r2SCAN run on O8 Si1 Sn3 (No. 12) finished: bulk modulus B_0 = 223 GPa
PET-OMAD-S (machine-learned potential) run on Al1 B1 N2 (No. 160) finished: bulk modulus B_0 = 253 GPa
PET-OMat-S (machine-learned potential) run on Nb2 Ta3 (No. 166) finished: bulk modulus B_0 = 178 GPa
HSE06 run on Pd3AgCu2 (P-3m1) finished: bulk modulus B_0 = 142 GPa
PET-OMat-S (machine-learned potential) run on Co4Al3Ge (Pmmm) finished: bulk modulus B_0 = 170 GPa
PBEsol run on Cr3 Fe1 Mo2 (No. 166) finished: bulk modulus B_0 = 286 GPa
PET-MAD-S 1.6 (machine-learned potential) run on ScGa3Al4N8 (P3m1) finished: bulk modulus B_0 = 189 GPa
PBEsol run on W2RuPt (Cmmm) finished: bulk modulus B_0 = 331 GPa
MACE-MPA-0 (machine-learned potential) run on Fe1 Ga1 (No. 191) finished: bulk modulus B_0 = 128 GPa
PBEsol run on Ga1 Mn5 (No. 65) finished: bulk modulus B_0 = 225 GPa
PET-MAD-S 1.6 (machine-learned potential) run on CaCu2SiS4 (I-42m) finished: bulk modulus B_0 = 62 GPa
PBEsol run on Ga1 Lu2 Te1 (No. 166) finished: bulk modulus B_0 = 67 GPa
HSE06 run on Hf2 Li3 Se6 Zr1 (No. 162) finished: bulk modulus B_0 = 57 GPa
PBEsol run on GaSb-I, at 3 GPa finished: bulk modulus B_0 = 67 GPa [measured: GaSb (F-43m) at ambient pressure: bulk modulus 56.5 GPa]
PET-MAD-S 1.6 (machine-learned potential) run on RbKBi2F8 (C2/m) finished: bulk modulus B_0 = 49 GPa
r2SCAN run on Al1 Ni1 (No. 12) finished: bulk modulus B_0 = 169 GPa [measured: Al1 Ni1 (Pm-3m): bulk modulus 166 GPa]
MACE-MPA-0 (machine-learned potential) run on Ba1 Ir1 O6 Sn1 (No. 149) (remark: not the ground state) finished: bulk modulus B_0 = 76 GPa
PBEsol run on Al1 Hf1 Nb1 O6 (No. 163) finished: bulk modulus B_0 = 202 GPa
PBEsol run on Cd4 O3 S1 (No. 186) finished: bulk modulus B_0 = 91 GPa
SevenNet-0 (machine-learned potential) run on BaSiF6 (Fm-3m) finished: bulk modulus B_0 = 39 GPa
r2SCAN run on Th2As2Se (P-3m1) finished: bulk modulus B_0 = 79 GPa
vdW-DF-C09 run on NaBiSeTe (R3m) finished: bulk modulus B_0 = 36 GPa
PBEsol run on Ga3 Sr1 (No. 166) finished: bulk modulus B_0 = 46 GPa
PBEsol run on Cd1 Pb4 S5 (No. 87) finished: bulk modulus B_0 = 60 GPa
PET-MAD-S 1.6 (machine-learned potential) run on Au3 Fr1 S2 (No. 164) finished: bulk modulus B_0 = 11 GPa
PBEsol run on Al1 Sn1 Ta1 (No. 74) finished: bulk modulus B_0 = 102 GPa
PBEsol run on Pd1 Pt1 Rh2 (No. 119) finished: bulk modulus B_0 = 271 GPa
PBEsol run on Ag2HgSnS4 (I-42m) finished: bulk modulus B_0 = 62 GPa
PET-MAD-S 1.6 (machine-learned potential) run on S4 Sr5 Te1 (No. 87) finished: bulk modulus B_0 = 48 GPa
rVV10 run on Mo1 Nb2 S8 Zr1 (No. 156) finished: bulk modulus B_0 = 50 GPa
Stillinger-Weber (force field) run on Cd1 Hg1 S4 Zn2 (No. 111) finished: bulk modulus B_0 = 76 GPa
PBEsol run on Cs2NaGaI4 (P2/m) finished: bulk modulus B_0 = 14 GPa